First-principles data

- pristine Cu(111), reaction [C6H6N]* + Hf(MeCp)2Me(OMe) → Me* + [C6H6N]Hf(MeCp)2(OMe) (Hf(MeCp)2Me(OMe) = methoxo(methyl)bis(methylcyclopentadienyl)hafnium) at a full inhibitor layer of aniline (bound by aniline → C6H6N* + ½ H2; 5.4 per nm²), less one molecule per cell,, at a gas pressure of 10 Pa, in a 1.48 nm² simulation cell: transition-state theory on r2SCAN+rVV10 (remark: not checked against measurements; a surface atom is drawn up, over an unknown barrier; from a constrained structure, not a true saddle; the top may be a constrained point on the way into the layer; with estimated vibrations) Ea(from adsorbed state, 250 °C) in the Arrhenius rate law 2.29 eV, log10(k/s⁻¹) from the adsorbed state at 250 °C -10.5, log10 of the reverse rate constant in s⁻¹ at 250 °C 6.0, log10 of the reactive sticking probability at 250 °C -24.4
- bare TiN(100), reaction MoCl5 → MoCl4* + Cl* at a full inhibitor layer of 1,3-diisopropylimidazol-2-ylidene (bound by IiPr → C9H15N2* + ½ H2; 1.7 per nm²), less one molecule per cell,, 1.78 nm² cell: optB88-vdW//r2SCAN+rVV10 (remark: not checked against measurements; its electronic state is in doubt) ΔETS (vs. separated reactants) -5.33 eV, reaction barrier from the adsorbed state 0.77 eV, ETS(inhibited) − ETS(uninhibited), each at its best site -0.26 eV, adsorbed-product state energy with respect to the isolated reactants -6.24 eV
- amorphous InGaZnO4 film surface with an areal OH density of 6.9/nm², reaction O-H* + HfCp(NMe2)3 → O-Hf(NMe2)3* + CpH (HfCp(NMe2)3 = (cyclopentadienyl)tris(dimethylamido)hafnium), 1.16 nm² supercell: r2SCAN+rVV10 (remark: crowded by its periodic images; one patch of a glass that a learned potential made; the slab has a lower form) Bader atomic charge of the H atom taking part in the reaction, at the transition state 0.41 e, Bader atomic charge of the Hf atom taking part in the reaction, at the transition state 2.51 e
- clean Cu(111) surface versus an a-SiO2 surface with 4.1 OH groups per nm², initial uptake of bis(ethylbenzene)molybdenum with no inhibitor, precursor pressure at the surface 10 Pa: transition-state theory on optB88-vdW//r2SCAN+rVV10 (no better than guessing on published processes) (remark: r2SCAN+rVV10 missed its lab check on sticking probabilities; first steps on ideal surfaces, not a film's selectivity; one patch of a glass that a learned potential made; the limits are for a further step that takes 1 s or no time; the slab has a lower form; this approach missed its lab check on selectivity; uptake on Cu(111) is rough; uptake on SiO2 is rough) lower limit of log_10[R_uptake(Cu(111))/R_uptake(SiO2)] at 150 °C 0.0, lower limit of log_10[R_uptake(Cu(111))/R_uptake(SiO2)] at 250 °C -3.0, lower limit of log_10[R_uptake(Cu(111))/R_uptake(SiO2)] at 350 °C -2.3, upper limit of log10(R_Cu(111)/R_SiO2) for uptake at 150 °C 3.2, upper limit of log10(R_Cu(111)/R_SiO2) for uptake at 250 °C 6.3, upper limit of log10(R_Cu(111)/R_SiO2) for uptake at 350 °C 3.6
- (2×1)-reconstructed Si(100) with each dimer capped by one OH and one H (OH groups all on the same side of the row), reaction O-H* + MoCl5 → O-MoCl4* + HCl at a full inhibitor layer of (dimethylamino)trimethylsilane (bound by SiMe3(NMe2) + H* → SiC3H9* + C2H7N; 3.4 per nm²), less one molecule per cell,, 1.18 nm² supercell: r2SCAN+rVV10 (remark: not checked against measurements; its electronic state is in doubt) ΔETS (vs. separated reactants) 0.27 eV, ETS(inhibited) − ETS(uninhibited), each at its best site 1.16 eV
- non-crystalline Ta2O5 with 4.7 OH nm⁻², on which O-H* + MoOF4 → O-MoOF3* + HF has taken place, H2 adsorbed, at a gas pressure of 10 Pa, in a 1.27 nm² simulation cell: transition-state theory on optB88-vdW//r2SCAN+rVV10 (remark: not checked against measurements; one patch of a glass that a learned potential made; the precursor's own reaction is doubtful; the slab has a lower form) log10 θ_mol,eq (fractional, non-reactive) at 250 °C -6.9
- pristine Ru(0001), reaction C6H9* + H2O → BuCCH + OH* at a full inhibitor layer of 1-hexyne (bound by BuCCH → C6H9* + ½ H2; 6.3 per nm²), 1.57 nm² supercell: r2SCAN+rVV10 Bader atomic charge of the O atom taking part in the reaction, at the transition state -1.12 e, Bader atomic charge of the H atom taking part in the reaction, at the transition state 0.49 e
- OH-terminated α-cristobalite SiO2(101) (single silanols, 4.9 OH/nm²), Mo(CO)6 adsorbed, 1.63 nm² supercell: transition-state theory on ωB97M-V//r2SCAN+rVV10 (remark: not checked against measurements) kB T² d ln k_des/dT for molecular desorption at 250 °C 0.46 eV, log10[k_des,mol (s⁻¹)] at 150 °C 11.2, log10[k_des,mol (s⁻¹)] at 250 °C 12.3, log10[k_des,mol (s⁻¹)] at 350 °C 12.9
- amorphous HfO2 film surface with an areal OH density of 6.7/nm², reaction [C8H17S]* + Hf(NMe2)4 → NMe2* + [C8H17S]Hf(NMe2)3 (Hf(NMe2)4 = tetrakis(dimethylamido)hafnium) at a full inhibitor layer of 1-octanethiol (bound by OctSH + OH* → C8H17S* + H2O; 4.2 per nm²), 1.19 nm² supercell: rev-vdW-DF2//r2SCAN+rVV10 (remark: not checked against measurements; a higher saddle may lie on the way; from a constrained structure, not a true saddle; one patch of a glass that a learned potential made) ΔETS (vs. separated reactants) 2.45 eV, reaction barrier from the adsorbed state 3.03 eV
- bare Mo(110), reaction C3H8N* + H2 → NMe3 + H* at a full inhibitor layer of trimethylamine (bound by NMe3 → C3H8N* + ½ H2; 3.3 per nm²), 1.54 nm² cell: optB88-vdW//r2SCAN+rVV10 (remark: r2SCAN+rVV10 missed its lab check on layers' densities and losses) adsorbed-product state energy with respect to the isolated reactants -0.68 eV, reaction energy to the fully separated products, referenced to the separated reactants 0.12 eV, reaction energy for desorption of the gaseous product 0.80 eV
- clean NiSi(010) (Pnma setting, b the shortest axis), reaction [C6H5N]H* + Hf(NMe2)4 → [C6H5N]Hf(NMe2)3* + HNMe2 (Hf(NMe2)4 = tetrakis(dimethylamido)hafnium) at a full inhibitor layer of aniline (bound by aniline → C6H6N* + H*; 2.7 per nm²), less one molecule per cell,, at a gas pressure of 10 Pa, in a 1.13 nm² simulation cell: transition-state theory on rev-vdW-DF2//r2SCAN+rVV10 (remark: not checked against measurements; the slab has a lower form; with estimated vibrations) Ea(from adsorbed state, 250 °C) in the Arrhenius rate law 0.54 eV, log10(k/s⁻¹) from the adsorbed state at 250 °C 3.0, log10 of the reverse rate constant in s⁻¹ at 250 °C 5.7, log10 of the reactive sticking probability at 250 °C -7.6
- bare TiC(100), tricarbonyl(2,3-dimethylbutadiene)ruthenium adsorbed, 1.21 nm² cell: r2SCAN+rVV10 Δμz of the cell on adsorption, with z along the outward normal and positive meaning positive end outward 0.28 e Å, ΔΦ_ads -0.42 eV, ZPE correction to the adsorption energy 0.07 eV, harmonic adsorption entropy at 250 °C and 1 bar -257 J/(mol K)
- pristine Co(0001), dicarbonyl(cyclopentadienyl)cobalt adsorbed on a full inhibitor layer of (dimethylamino)trimethylsilane (bound by SiMe3(NMe2) → SiC5H14N* + ½ H2; 2.0 per nm²), 1.47 nm² supercell: rev-vdW-DF2//r2SCAN+rVV10 (remark: not checked against measurements) molecular adsorption energy (negative if bound) -1.57 eV
- amorphous TiO2 carrying chemisorbed O-MoO2(acac)* (from MoO2(acac)2 + O-H*, Hacac eliminated), 4.1 OH per nm², reaction MoO2(acac)* + H2 → MoHO2* + Hacac, at a gas pressure of 10 Pa, in a 1.46 nm² simulation cell: transition-state theory on r2SCAN+rVV10 (remark: not checked against measurements; one patch of a glass that a learned potential made; the precursor's own reaction is doubtful) kB T² d ln k_des/dT for the gaseous product at 250 °C 1.23 eV, log10 of the pre-exponential of the product desorption step in s⁻¹ at 250 °C 18.1, log10 of the rate coefficient for desorption of the gaseous product in s⁻¹ at 250 °C 6.3
- amorphous Si2N2O slab bearing NH2 (1.7 nm⁻²), OH (3.4 nm⁻²) and NH (3.4 nm⁻²), reaction O-H* + Hf(MeCp)2Me(OMe) → O-Hf(MeCp)2Me* + MeOH (Hf(MeCp)2Me(OMe) = methoxo(methyl)bis(methylcyclopentadienyl)hafnium), 1.18 nm² supercell: HSE06-D3(BJ)//r2SCAN+rVV10 (remark: not checked against measurements; its edge-sharing tetrahedra may be unusually reactive; one patch of a glass that a learned potential made; the slab has a lower form) adsorbed-product state energy with respect to the isolated reactants -0.83 eV, reaction energy to the fully separated products, referenced to the separated reactants -0.83 eV, reaction energy for desorption of the gaseous product 0.00 eV
- pristine W(110), reaction Hf(NMe2)4 → C8H23HfN4* + H* (by C-H scission; Hf(NMe2)4 = tetrakis(dimethylamido)hafnium) at a full inhibitor layer of phenylphosphonic acid (bound by PhPO3H2 → PC6H6O3* + ½ H2; 2.0 per nm²), less one molecule per cell,, at a gas pressure of 10 Pa, in a 1.48 nm² simulation cell: transition-state theory on r2SCAN+rVV10 (remark: not checked against measurements; assumes that the H is carried off; with estimated vibrations) log10 of net reaction events per site per second at 150 °C, disregarding competing reactions 4.1, log10 of net reaction events per site per second at 250 °C, disregarding competing reactions 4.1, log10 of net reaction events per site per second at 350 °C, disregarding competing reactions 4.0
- w-CoO(0001) with a bridging OH density of 5.7 × 10¹⁴ cm⁻² (Co native oxide model), reaction Ru(acac)2(CO)2 → Ru(acac)(CO)2* + acac* (Ru(acac)2(CO)2 = bis(acetylacetonato)dicarbonylruthenium), at a gas pressure of 10 Pa, in a 1.40 nm² simulation cell: transition-state theory on HSE06-D3(BJ)//r2SCAN+rVV10 (remark: r2SCAN+rVV10 missed its lab check on sticking probabilities; a lower path may exist; a lower, reacted state exists; the product can fall back, so it assumes a further step that takes 1 s) log10 of net reaction events per site per second at 150 °C, disregarding competing reactions -5.0, log10 of net reaction events per site per second at 250 °C, disregarding competing reactions -4.8, log10 of net reaction events per site per second at 350 °C, disregarding competing reactions -5.9, log10 of net reaction events per site per second at 450 °C, disregarding competing reactions -7.4
- pristine Rh(111), reaction MoCl5 → MoCl4* + Cl* at a full inhibitor layer of aniline (bound by aniline → C6H6N* + ½ H2; 3.0 per nm²), less one molecule per cell,, 0.99 nm² supercell: r2SCAN+rVV10 (remark: not checked against measurements; other bonds change too; r2SCAN+rVV10's magnetism here may be an artefact; the inhibitors move aside, over an unknown barrier) ΔETS (vs. separated reactants) -3.18 eV, ETS(inhibited) − ETS(uninhibited), each at its best site 1.75 eV, adsorbed-product state energy with respect to the isolated reactants -3.48 eV
- amorphous MoO3 with an OH density of 4.1 nm⁻², as a model of native Mo oxide, reaction BuPO3H2* → BuPO3H2 at a full inhibitor layer of butylphosphonic acid (bound by BuPO3H2 + OH* → PC4H10O3* + H2O; 3.4 per nm²), 1.46 nm² supercell: transition-state theory on HSE06-D3(BJ)//r2SCAN+rVV10 (remark: r2SCAN+rVV10 missed its lab check on layers' densities and losses; from a constrained structure, not a true saddle; one patch of a glass that a learned potential made; with estimated vibrations) kB T² d ln k_fwd/dT at 250 °C 1.16 eV, log10 of the forward rate coefficient in s⁻¹ at 250 °C 2.3
- amorphous WO3 slab with a surface OH density of 4.1 per nm², modeling the native oxide on tungsten, reaction Mo(cht)(CO)3 → C10H7MoO3* + H* (by C-H scission; Mo(cht)(CO)3 = tricarbonyl(cycloheptatriene)molybdenum), at a gas pressure of 10 Pa, in a 1.46 nm² simulation cell: transition-state theory on r2SCAN+rVV10 (remark: this method missed its lab check on sticking probabilities; a higher saddle may lie on the way; an unconfirmed saddle; an upper limit; one patch of a glass that a learned potential made; with estimated vibrations) log₁₀ of the Arrhenius prefactor for the surface reaction starting from the adsorbed state, in s⁻¹, at 250 °C 12.6, log10(k/s⁻¹) from the adsorbed state at 250 °C -7.2
- dimerized Ge(100) (2×1) with one Ge-H bond on every dimer atom vs. a-SiO2 with [OH] = 4.1 nm⁻², initial uptake of Si2H6 with no inhibitor, precursor pressure at the surface 10 Pa: transition-state theory on ωB97M-V//r2SCAN+rVV10 (no better than guessing on published processes) (remark: r2SCAN+rVV10 missed its lab check on sticking probabilities; first steps on ideal surfaces, not a film's selectivity; one patch of a glass that a learned potential made; the slab has a lower form; this approach missed its lab check on selectivity) base-10 logarithm of the ratio of uptake rates on H-passivated Ge versus SiO2 at 400 °C -2.7, base-10 logarithm of the ratio of uptake rates on H-passivated Ge versus SiO2 at 500 °C -2.0, base-10 logarithm of the ratio of uptake rates on H-passivated Ge versus SiO2 at 600 °C -1.5
- distorted bare cubic TaN(100) surface, reaction Ta(NMe2)5 → Ta(NMe2)4* + NMe2* (Ta(NMe2)5 = pentakis(dimethylamido)tantalum) at a full inhibitor layer of aniline (bound by aniline → C6H6N* + ½ H2; 3.9 per nm²), less one molecule per cell,, at a gas pressure of 10 Pa, in a 1.54 nm² simulation cell: transition-state theory on r2SCAN+rVV10 (remark: not checked against measurements; from a constrained structure, not a true saddle; its electronic state is in doubt; the ideal slab's distortion is peculiar to this cell; with estimated vibrations) Ea(from adsorbed state, 250 °C) in the Arrhenius rate law 2.24 eV, log₁₀ of the Arrhenius prefactor for the surface reaction starting from the adsorbed state, in s⁻¹, at 250 °C 10.2, log10(k/s⁻¹) from the adsorbed state at 250 °C -11.3, log10 of the reactive sticking probability at 250 °C -21.5
- pristine Pt(111), reaction Ru(cymene)(chd) → Ru(chd)* + cymene* (Ru(cymene)(chd) = (1,3-cyclohexadiene)(p-cymene)ruthenium), 1.07 nm² supercell: RPBE//r2SCAN+rVV10 (remark: r2SCAN+rVV10 missed its lab check on barriers; crowded by its periodic images; from a constrained structure, not a true saddle; its electronic state is in doubt; the adsorbed molecule has a nearly broken bond) reaction barrier from the adsorbed state 0.08 eV
- non-crystalline Si3N4 with 4.3 surface NH2 and 4.3 surface NH per square nanometer, HfCl4 adsorbed on a full inhibitor layer of octylphosphonic acid (bound by OctPO3H2 + NH2* → PC8H18O3* + NH3; 4.3 per nm²), less one molecule per cell,, 1.16 nm² supercell: r2SCAN+rVV10 (remark: one patch of a glass that a learned potential made; the reference layer relaxed to a lower form; the slab has a lower form) d_min(Hf_molecule–H_inhibitor) 2.74 Å, height of the precursor Hf atom above the topmost heavy atom of the undisturbed layer 2.0 Å, net Bader charge on the adsorbed molecule 0.00 e